Task: estimate the r2SCAN+rVV10 result for a substitutional rhenium impurity at the aluminum site in Al₄Sb₃As (P4̄3m, cubic) (alloy with an ordered atomic arrangement).
Answer: distance from the Re atom to its nearest neighbour, As (charge +2) 2.45 Å, displacement of the Re atom from the lattice site (charge +2) 0.09 Å, distance from the Re atom to its nearest neighbour, As (charge 0) 2.44 Å, displacement of the Re atom from the lattice site (charge 0) 0.05 Å, distance from the Re atom to its nearest neighbour, As (charge -1) 2.45 Å and displacement of the Re atom from the lattice site (charge -1) 0.18 Å